Relaxed structures from a DFT study of these cases:
- a bilayer of MoSSe (Se-Mo-S from the bottom) on MoSSe (S-Mo-Se from the bottom) in AbA BcB stacking; under a vertical pressure of 8 GPa, sites lettered from the bottom, anions in capitals
- a bilayer of MoSSe (Se-Mo-S from the bottom) on MoSSe (S-Mo-Se from the bottom) midway between AbA BcB and AbA CaC stacking; under a vertical pressure of 8 GPa, sites lettered from the bottom, anions in capitals
- a bilayer of MoSSe (Se-Mo-S from the bottom) on MoSSe (S-Mo-Se from the bottom) in AbA AbA stacking; under a vertical pressure of 8 GPa, sites lettered from the bottom, anions in capitals
- a bilayer of MoSSe (Se-Mo-S from the bottom) on MoSSe (S-Mo-Se from the bottom) sliding from AbA BcB to AbA CaC stacking; under a vertical pressure of 8 GPa, sites lettered from the bottom, anions in capitals
- a bilayer of MoSSe (Se-Mo-S from the bottom) on MoSSe (S-Mo-Se from the bottom) with its upper layer shifted 1/6 of the cell's long diagonal from AbA AbA stacking; under a vertical pressure of 8 GPa, sites lettered from the bottom, anions in capitals
- a bilayer of MoSSe (Se-Mo-S from the bottom) on MoSSe (S-Mo-Se from the bottom) with its upper layer shifted 5/12 of the cell's long diagonal from AbA AbA stacking; under a vertical pressure of 8 GPa, sites lettered from the bottom, anions in capitals

They can include metastable forms, forms that only their symmetry keeps from distorting, and reference structures, such as a clean host or a free molecule. Many lattices were held, and may come from another functional.

A free-standing sheet (2 Mo, 2 S and 2 Se atoms), relaxed in r2SCAN+rVV10 under a vertical pressure of 8 GPa:
6
Lattice="2.802 -1.6178 0 2.802 1.6178 0 0 0 24" pbc="T T F"
S 0 0 7.171
Mo 1.868 0 8.673
Se 0 0 10.348
Se 0 0 13.652
Mo 1.868 0 15.327
S 0 0 16.829

A free-standing sheet (2 Mo, 2 S and 2 Se atoms), relaxed in r2SCAN+rVV10 with the layers' lateral shift held under a vertical pressure of 8 GPa:
6
Lattice="2.802 -1.6178 0 2.802 1.6178 0 0 0 24" pbc="T T F"
S 0.012 0 7.293
Mo 1.87 0 8.795
Se 5.591 0 10.47
Se 0.947 0 13.531
Mo 2.8 0 15.205
S 0.923 0 16.707

A free-standing sheet (2 Mo, 2 S and 2 Se atoms), relaxed in r2SCAN+rVV10 under a vertical pressure of 8 GPa:
6
Lattice="2.802 -1.6178 0 2.802 1.6178 0 0 0 24" pbc="T T F"
S 0 0 7.445
Mo 1.868 0 8.947
Se 0 0 10.622
Se 1.868 0 13.38
Mo 3.736 0 15.051
S 1.868 0 16.555

A free-standing sheet (2 Mo, 2 S and 2 Se atoms), relaxed in r2SCAN+rVV10 with the layers' lateral shift held under a vertical pressure of 8 GPa:
6
Lattice="2.802 -1.6178 0 2.802 1.6178 0 0 0 24" pbc="T T F"
S 5.6 0 7.42
Mo 1.868 0 8.922
Se 0.005 0 10.596
Se 2.331 0 13.405
Mo 4.204 0 15.077
S 2.338 0 16.58

A free-standing sheet (2 Mo, 2 S and 2 Se atoms), relaxed in r2SCAN+rVV10 with the layers' lateral shift held under a vertical pressure of 8 GPa:
6
Lattice="2.802 -1.6178 0 2.802 1.6178 0 0 0 24" pbc="T T F"
S 5.603 0 7.399
Mo 1.868 0 8.901
Se 0 0 10.574
Se 2.802 0 13.426
Mo 4.67 0 15.099
S 2.801 0 16.601

A free-standing sheet (2 Mo, 2 S and 2 Se atoms), relaxed in rev-vdW-DF2 under a vertical pressure of 8 GPa:
6
Lattice="2.7953 -1.6139 0 2.7953 1.6139 0 0 0 24" pbc="T T F"
S 0 0 7.164
Mo 1.864 0 8.677
Se 0 0 10.37
Se 0 0 13.63
Mo 1.864 0 15.323
S 0 0 16.836

A free-standing sheet (2 Mo, 2 S and 2 Se atoms), relaxed in rev-vdW-DF2 with the layers' lateral shift held under a vertical pressure of 8 GPa:
6
Lattice="2.7953 -1.6139 0 2.7953 1.6139 0 0 0 24" pbc="T T F"
S 0.013 0 7.288
Mo 1.866 0 8.801
Se 5.576 0 10.494
Se 0.946 0 13.506
Mo 2.793 0 15.199
S 0.92 0 16.712

A free-standing sheet (2 Mo, 2 S and 2 Se atoms), relaxed in rev-vdW-DF2 under a vertical pressure of 8 GPa:
6
Lattice="2.7953 -1.6139 0 2.7953 1.6139 0 0 0 24" pbc="T T F"
S 0 0 7.45
Mo 1.864 0 8.961
Se 0 0 10.655
Se 1.864 0 13.347
Mo 3.727 0 15.037
S 1.864 0 16.55

A free-standing sheet (2 Mo, 2 S and 2 Se atoms), relaxed in rev-vdW-DF2 with the layers' lateral shift held under a vertical pressure of 8 GPa:
6
Lattice="2.7953 -1.6139 0 2.7953 1.6139 0 0 0 24" pbc="T T F"
S 5.586 0 7.423
Mo 1.863 0 8.934
Se 0.006 0 10.628
Se 2.325 0 13.374
Mo 4.194 0 15.064
S 2.333 0 16.577

A free-standing sheet (2 Mo, 2 S and 2 Se atoms), relaxed in rev-vdW-DF2 with the layers' lateral shift held under a vertical pressure of 8 GPa:
6
Lattice="2.7953 -1.6139 0 2.7953 1.6139 0 0 0 24" pbc="T T F"
S 5.59 0 7.399
Mo 1.864 0 8.911
Se 0.001 0 10.603
Se 2.796 0 13.397
Mo 4.659 0 15.089
S 2.794 0 16.601

A free-standing sheet (2 Mo, 2 S and 2 Se atoms), relaxed in optB86b-vdW under a vertical pressure of 8 GPa:
6
Lattice="2.7932 -1.6127 0 2.7932 1.6127 0 0 0 24" pbc="T T F"
S 0 0 7.162
Mo 1.862 0 8.675
Se 0 0 10.369
Se 0 0 13.631
Mo 1.862 0 15.325
S 0 0 16.838

A free-standing sheet (2 Mo, 2 S and 2 Se atoms), relaxed in optB86b-vdW with the layers' lateral shift held under a vertical pressure of 8 GPa:
6
Lattice="2.7932 -1.6127 0 2.7932 1.6127 0 0 0 24" pbc="T T F"
S 0.012 0 7.285
Mo 1.864 0 8.798
Se 5.572 0 10.492
Se 0.945 0 13.509
Mo 2.791 0 15.201
S 0.919 0 16.715

A free-standing sheet (2 Mo, 2 S and 2 Se atoms), relaxed in optB86b-vdW under a vertical pressure of 8 GPa:
6
Lattice="2.7932 -1.6127 0 2.7932 1.6127 0 0 0 24" pbc="T T F"
S 0 0 7.446
Mo 1.862 0 8.958
Se 0 0 10.653
Se 1.862 0 13.35
Mo 3.724 0 15.039
S 1.862 0 16.554

A free-standing sheet (2 Mo, 2 S and 2 Se atoms), relaxed in optB86b-vdW with the layers' lateral shift held under a vertical pressure of 8 GPa:
6
Lattice="2.7932 -1.6127 0 2.7932 1.6127 0 0 0 24" pbc="T T F"
S 5.581 0 7.419
Mo 1.862 0 8.932
Se 0.005 0 10.625
Se 2.323 0 13.376
Mo 4.191 0 15.067
S 2.331 0 16.581

A free-standing sheet (2 Mo, 2 S and 2 Se atoms), relaxed in optB86b-vdW with the layers' lateral shift held under a vertical pressure of 8 GPa:
6
Lattice="2.7932 -1.6127 0 2.7932 1.6127 0 0 0 24" pbc="T T F"
S 5.585 0 7.395
Mo 1.862 0 8.909
Se 0.001 0 10.601
Se 2.794 0 13.399
Mo 4.656 0 15.091
S 2.792 0 16.605

A free-standing sheet (2 Mo, 2 S and 2 Se atoms), relaxed in LDA under a vertical pressure of 8 GPa:
6
Lattice="2.7553 -1.5908 0 2.7553 1.5908 0 0 0 24" pbc="T T F"
S 0 0 7.205
Mo 1.837 0 8.705
Se 0 0 10.384
Se 0 0 13.616
Mo 1.837 0 15.295
S 0 0 16.795

A free-standing sheet (2 Mo, 2 S and 2 Se atoms), relaxed in LDA with the layers' lateral shift held under a vertical pressure of 8 GPa:
6
Lattice="2.7553 -1.5908 0 2.7553 1.5908 0 0 0 24" pbc="T T F"
S 0.012 0 7.336
Mo 1.839 0 8.835
Se 5.497 0 10.515
Se 0.931 0 13.485
Mo 2.754 0 15.164
S 0.907 0 16.664

A free-standing sheet (2 Mo, 2 S and 2 Se atoms), relaxed in LDA under a vertical pressure of 8 GPa:
6
Lattice="2.7553 -1.5908 0 2.7553 1.5908 0 0 0 24" pbc="T T F"
S 0 0 7.51
Mo 1.837 0 9.009
Se 0 0 10.69
Se 1.837 0 13.312
Mo 3.674 0 14.988
S 1.837 0 16.49

A free-standing sheet (2 Mo, 2 S and 2 Se atoms), relaxed in LDA with the layers' lateral shift held under a vertical pressure of 8 GPa:
6
Lattice="2.7553 -1.5908 0 2.7553 1.5908 0 0 0 24" pbc="T T F"
S 5.505 0 7.48
Mo 1.836 0 8.979
Se 0.006 0 10.66
Se 2.292 0 13.342
Mo 4.134 0 15.019
S 2.3 0 16.52

A free-standing sheet (2 Mo, 2 S and 2 Se atoms), relaxed in LDA with the layers' lateral shift held under a vertical pressure of 8 GPa:
6
Lattice="2.7553 -1.5908 0 2.7553 1.5908 0 0 0 24" pbc="T T F"
S 5.509 0 7.455
Mo 1.837 0 8.955
Se 0.001 0 10.634
Se 2.756 0 13.366
Mo 4.592 0 15.045
S 2.754 0 16.545

A free-standing sheet (2 Mo, 2 S and 2 Se atoms), relaxed in r2SCAN+rVV10 with the layers' lateral shift held under a vertical pressure of 8 GPa:
6
Lattice="2.802 -1.6178 0 2.802 1.6178 0 0 0 24" pbc="T T F"
S 2.801 1.607 7.354
Mo 1.868 -0.002 8.857
Se 2.802 -1.605 10.531
Se 2.802 0.392 13.469
Mo 4.67 0.406 15.143
S 2.801 0.415 16.646
